We ran PBE0-D3(BJ) on gaseous Ta(OEt)5 and found that its molecular dipole moment is 1.16 D, its highest occupied molecular orbital eigenvalue, ε_HOMO is -7.57 eV, its computed energy difference between the LUMO and the HOMO is 7.32 eV, its ZPE is 924.0 kJ mol⁻¹, its standard molar entropy S°_m(298 K) is 685 J/(mol K) and its harmonic IR peak position of the most intense band is 1175 cm-1.
When the (112) surface of Ir (space group Fm-3m) (unreconstructed, vicinal to (111)) is calculated with LDA on rescaled PBEsol geometries (remark: not checked against measurements), the γ_surf is 3.32 J m⁻².